formula, space group, system, method, remark, isotropic aggregate V_S [km/s], elastic-constant Debye temperature T_D [K]
Ga3Al3P4As2, P3m1, -, r2SCAN, -, 3.742, 446.8
MnS4Y2, "Fd-3m, No. 227", -, PBEsol, -, 2.573, 301.2
Ru2VO6, Cmmm, -, PBEsol, -, 3.990, 618.0
Nb4Mo2Si3Ge, Immm, -, PET-OMat-S (machine-learned potential), -, 3.713, 490.4
FePdS2, P-6m2, on the lattice of VPdS2, HSE06, -, 2.554, 341.2
Cu2Ga2S3Te, C2, -, PBEsol, -, 2.582, 315.6
Al2SSeTe, "Cm, No. 8", -, r2SCAN, -, 2.331, 257.0
PuIr3B2, P6/mmm, -, PBEsol, -, 2.782, 390.9
AmBi, "R-3m, No. 166", -, r2SCAN, -, 1.258, 128.6
CdKSnTe4Tl, "I222, No. 23", -, r2SCAN, -, 1.431, 145.5
Ag3CoNi12, "P4/mmm, No. 123", -, PBEsol, -, 2.918, 430.3
Hg2SiTe4, "P1, No. 1", -, PET-MAD-S 1.6 (machine-learned potential), -, 1.231, 125.0
NbCoNiCu, Pmmm, -, HSE06, -, 2.127, 311.1
CrGaIr, "P3m1, No. 156", -, r2SCAN, -, 2.194, 304.4
BaVAsO6, P-31c, -, PET-MAD-S 1.6+D3(BJ) (machine-learned potential), -, 3.033, 423.7
NiPd2, "I4/mmm, No. 139", ferromagnetic configuration, PBEsol, -, 2.597, 366.4
RaSSrTe, "Cm, No. 8", -, PET-MAD-S 1.6 (machine-learned potential), -, 1.862, 186.3
CrIrPd6, "P4/mmm, No. 123", -, r2SCAN, doubtful, 2.411, 328.1
MgCd2SSe2, Cm, -, PBEsol, -, 1.854, 209.3
CaGaLaPb, "Amm2, No. 38", -, r2SCAN, -, 2.150, 228.3
Ca3Li2Mg2P4, "P-3m1, No. 164", -, PBEsol, -, 4.327, 525.0
B2GaInN4, "I-42m, No. 121", -, r2SCAN, -, 4.919, 775.6
Ta2Zn, "Fmmm, No. 69", -, PBEsol, -, 2.119, 278.1
Al3SSe2, "C2/m, No. 12", C2/m atomic arrangement, PET-MAD-S 1.6 (machine-learned potential), -, 3.017, 376.4